DFT results

Compound, Case, Method, Remark, Equilibrium defect charge for any Fermi-level position in the band gap of 4H-SiC [e]
Ge on Si's site near the interface of SiO2 on the polar faces of 4H-SiC, "1.4 Å into the 4H-SiC from interface 2, the C face, (000-1), of 4H-SiC against SiO2, at a site bonded to 4 C", TASK, one site in one model; shallow levels aren't counted, 0.00